DFT results

trigonal Mo3TaCN3 (P3m1), neutral carbon-site vacancy, 32-atom cell by PBEsol -> density of states within about 0.4 eV of the Fermi level 0.418 states/eV per atom
tetragonal Ni4CaGe6(001) slab (I-42m), 8.7 Å film by r²SCAN+SOC (remark: doubtful: it includes the strain energy of another functional's geometry) -> surface energy 0.7 J/m2
Hf3NbCN2 (I4mm), Ti substituting for Hf (4-fold site), 1 in 15 by HISS -> density of states within about 0.4 eV of the Fermi level 0.327 states/eV per atom
trigonal Pt2Ti2Se5Te3 (P3m1), neutral selenium-site vacancy (site 1 of 5), 36-atom cell, from the pure elements by LDA (remark: doubtful: it includes the strain energy of another functional's geometry) -> formation energy 1.8 eV